Simulation summary

formula	space group	system	theory	lattice thermal conductivity along the a axis within a single 100 nm grain [W/(m K)]	κ_L along b in a single 100 nm grain [W/(m K)]	c-axis lattice thermal conductivity of a single 100 nm grain [W/(m K)]
Ba4YMn3O12	R-3m, No. 166	temp. 600 K	r2SCAN+U	1.1	1.1	1.3